First-principles data

amorphous Ge33S31Te29Se7 by r2SCAN+rVV10 (remark: a learned potential made the glass; this method failed its lab check; its conductivities tend to be low) => thermal conductivity at 300 K from Allen-Feldman theory 0.146 W/mK, thermal diffusivity coefficient at 300 K 0.116 mm²/s